With LDA (VWN), we obtain for cubic PbTiO3 [Pm-3m] a calculated minimum direct band gap of 1.551 eV.